When mobile holes (h⁺) in GaInZnSe4 (space group I-4) is calculated with r2SCAN+SOC, the max. power factor/τ (Seebeck magnitude ≥ 100 μV/K, T = 300 K) is 8.8 ×10¹⁰ W/(m K² s).
We ran HSE06+SOC on mobile holes (h⁺) in WMgSr2N4 (space group Pmmn) and found that its maximum power factor divided by relaxation time at 300 K is 18 ×10¹⁰ W/(m K² s), its maximum power factor divided by relaxation time at 600 K is 41 ×10¹⁰ W/(m K² s) and its maximum power factor divided by relaxation time at 900 K is 53 ×10¹⁰ W/(m K² s).